First-principles data

Within OFR2, orthorhombic Sc4Nb3Se (Cmmm) is found to have a density of states within about 0.2 eV of the Fermi energy of 0.972 states/eV per atom.
tetragonal Ga4NAs2Sb (I-4) was studied in GGA-PBEsol, where its lowest q = 0 optical phonon frequency ν_opt (minus sign if imaginary) equals 72.98 cm-1.
Within r²SCAN, rhombohedral Zn2Ga3AlO8 (R-3m) (under biaxial strain of +3% in the (0001) plane) (remark: doubtful: two programs disagree under PBEsol) is found to have a strain energy per atom of 22.33 meV per atom.
orthorhombic K2AuBi (Cmcm) was studied in GGA-PBEsol, where its cell volume per atom equals 34.4 Å3/atom.
Ta2CrIr (P4/mmm) (at 8 GPa) was studied in MACE-MPA-0 (machine-learned potential), where its lowest q = 0 optical phonon frequency ν_opt (minus sign if imaginary) equals 92.65 cm-1.
rhombohedral Al5As3Bi2 (R3m) was studied in r²SCAN (remark: without LO-TO splitting), where its maximum zone-center phonon frequency (no LO-TO splitting) equals 371 cm-1.
Within r²SCAN, Ca2Cu2PAs (P-6m2) is found to have a cell volume per atom of 19.1 Å3/atom.
V2MoWO10 (P-4) was studied in r²SCAN+D3(BJ)-ATM (remark: not the ground state), where its cell volume per atom equals 13.1 Å3/atom.
monoclinic Ba2SrPbSe4 (P2/m) was studied in vdW-DF-cx, where its heat of formation equals -1.86 eV atom⁻¹.
Within r²SCAN, orthorhombic In3AlAs2Sb2 (Cmm2) (+1% axial strain in the [010] direction) is found to have a lowest q = 0 optical phonon frequency ν_opt (minus sign if imaginary) of 46.19 cm-1.
orthorhombic B4P2AsSb (Amm2) was studied in PET-OMat-S (machine-learned potential), where its polycrystalline shear modulus in the Voigt-Reuss-Hill approximation equals 112.4 GPa, its VRH Young's modulus equals 261.5 GPa, its Hill-averaged Poisson ratio equals 0.163, its calculated Vickers hardness (empirical relation) equals 16.98 GPa, its isotropic aggregate VP equals 7.855 km/s and its transverse elastic wave velocity in the polycrystal equals 4.985 km/s.
Within GGA-PBEsol, trigonal Rh3Zn2Sb (P-3m1) is found to have a calculated VBM–CBM gap of 0.00 eV.
cubic CdO2 was studied in MACE-MPA-0 (machine-learned potential), where its cell volume per atom equals 13.0 Å3/atom.
orthorhombic YScNi2Al4 (Amm2) was studied in r²SCAN, where its density of states within about 0.2 eV of the Fermi energy equals 0.424 states/eV per atom.
La2Zn2PSbO2 (P4mm) (+3% uniaxial strain along [100]) was studied in HSE, where its calculated smallest direct gap equals 0.565 eV.
NbSnSSe3 (P3m1) was studied in SOGGA, where its density of states within about 0.2 eV of the Fermi energy equals 0.609 states/eV per atom.
orthorhombic SrMgZn2 (Amm2) was studied in MACE-MPA-0 (machine-learned potential), where its bulk modulus K equals 29 GPa.
Be2CuInTe4 (I-42m) was studied in GGA-PBEsol (remark: without LO-TO splitting), where its maximum zone-center phonon frequency (no LO-TO splitting) equals 457 cm-1.
Within GGA-PBEsol, Zr2Mo (P-3m1) is found to have a cell volume per atom of 19.2 Å3/atom.
Within GFN1-xTB (tight binding), In2Al3P5 (I-4m2) (at 1 GPa) is found to have a lowest q = 0 optical phonon frequency ν_opt (minus sign if imaginary) of 48.59 cm-1.
Within HSE, tetragonal Ca2CuSnN (P4/mmm) is found to have a calculated VBM–CBM gap of 0.00 eV.
hexagonal KSrCO3F (P-6m2) was studied in GGA-PBEsol (remark: without LO-TO splitting), where its maximum zone-center phonon frequency (no LO-TO splitting) equals 1430 cm-1.
Ca4Ta2O9 (P63/m) was studied in HSE, where its lowest q = 0 optical phonon frequency ν_opt (minus sign if imaginary) equals -79.92 cm-1.
triclinic ZnInGaSe3Te (P1) was studied in GGA-PBEsol, where its ΘD (elastic) equals 211.8 K.